[DFT (r2SCAN)] Al2Cu13S16Sn (space group I-42m): elastic shear modulus = 24 GPa, Young's modulus = 67 GPa
[DFT (r2SCAN)] copper cobaltite (space group I41/amd): elastic shear modulus = 87 GPa, Young's modulus = 230 GPa
[DFT (r2SCAN)] CsHf6O13Rb (space group Cm): elastic shear modulus = 51 GPa, Young's modulus = 133 GPa
[r2SCAN+rVV10] NiPSe (space group Pbcn): elastic shear modulus = 47 GPa, Young's modulus = 114 GPa
[DFT (r2SCAN)] CsGe4Te4Ti4 (space group Cmmm): elastic shear modulus = 26 GPa, Young's modulus = 65 GPa
[DFT (LDA)] Pd7Zn3 (space group P4/mmm): elastic shear modulus = 64 GPa, Young's modulus = 174 GPa
[DFT (r2SCAN)] K2SbZn (space group R3m): elastic shear modulus = 7 GPa, Young's modulus = 18 GPa
[DFT (r2SCAN)] BiCa3LaTe3 (space group P4/mmm): elastic shear modulus = 27 GPa, Young's modulus = 66 GPa
[DFT (r2SCAN)] HoTaC2 (space group R-3m): elastic shear modulus = 171 GPa, Young's modulus = 409 GPa
[r2SCAN+rVV10] GeO6Sb3 (space group P21): elastic shear modulus = 28 GPa, Young's modulus = 67 GPa
[r2SCAN+U] cesium dimolybdate (space group Cc): elastic shear modulus = 10 GPa, Young's modulus = 23 GPa
[DFT (r2SCAN)] NiO9Ti2Zn3 (space group P3c1): elastic shear modulus = 92 GPa, Young's modulus = 240 GPa
[DFT-PBEsol] MgAl2S4 (space group Imma): elastic shear modulus = 43 GPa, Young's modulus = 110 GPa
[DFT (r2SCAN)] CrNi (space group P4/mmm): elastic shear modulus = 105 GPa, Young's modulus = 258 GPa
[r2SCAN+rVV10] Ho3AsSeS (space group P3m1): elastic shear modulus = 56 GPa, Young's modulus = 141 GPa
[r2SCAN+U] rhodium vanadate (space group Cc): elastic shear modulus = 64 GPa, Young's modulus = 170 GPa